crystal, system, theory, remark, result
AlH3(N(CH3)3) adsorbed on Al/Rh-terminated RhAl(110) precovered with 15.8 Al per nm², periodic surface cell of 1.01 square nanometres, RPBE//rev-vdW-DF2, the same calculation in rev-vdW-DF2 missed its lab check on clean surfaces; the surface itself rearranges; an adsorbed state may be short-lived, ΔE_ads (negative for stable adsorption) -0.48 eV
GaEt3 adsorbed on bare monoclinic HfO2(001), "non-dissociative adsorption, θ = 0.95 nm⁻²", HSE06-D3//r2SCAN+rVV10, "not checked against measurements; the surface is metastable, as it has a lower form", binding energy to the surface (negative if bound) -2.04 eV